1. 2H-TaS2, Cd on the Ta site (Cd(Ta)), 1/8 substitution: DFT (r2SCAN) (remark: doubtful: it includes the strain energy of another functional's geometry) energy of substitution 4.03 eV